First-principles data

r2SCAN+rVV10 predicts that the reaction As-Se + NH3 → As-NH2 + H-Se of one molecule with one As-Se bond in As2Se3 in non-crystalline form (at the TS for cleavage of one typical As–Se bond (length 2.41 Å, As–Se–As angle 94°, As center bound to 3 Se, departing Se to 2 As)) (remark: a learned potential made the glass; a higher saddle may lie on the way) has an imaginary wavenumber with the rest of the glass held still of 115 cm-1, a distance from the attacked As to the leaving Se of 3.52 Å, a distance from the attacked As to the molecule's N of 1.87 Å, a distance from the molecule's N to the transferred H of 2.01 Å and a distance from the leaving Se to the transferred H of 1.50 Å.